amorphous CaMgSi2O6, reaction Mg-O + H2O → Mg-OH + H-O of one molecule with one Mg-O bond, at one 1.97 Å bond picked as typical, with the attacked Mg bonded to 6 O, and the leaving O to 1 Si, 1 Mg and 1 Ca at angles of 101° and 129° to the bond, before the molecule comes / r²SCAN+rVV10 (remark: a learned potential made the glass) / net Bader charge of the magnesium atom under attack: 1.69 e / net atomic charge of the leaving O from Bader analysis: -1.61 e
MgSiO3 in non-crystalline form, reaction Mg-O + H2O → Mg-OH + H-O of one molecule with one Mg-O bond, at one 1.97 Å bond picked for a low transition state and for a low product, with the attacked Mg bonded to 4 O, and the leaving O to 1 Si and 2 Mg at angles of 91° and 141° to the bond, in the product / r²SCAN+rVV10 (remark: a learned potential made the glass; other bonds change too; the attacked bond doesn't fully break) / net Bader charge of the magnesium atom under attack: 1.68 e / net atomic charge of the leaving O from Bader analysis: -1.50 e / atoms-in-molecules (AIM) net charge of the molecule's oxygen: -1.46 e / QTAIM charge of the transferred H atom: 0.67 e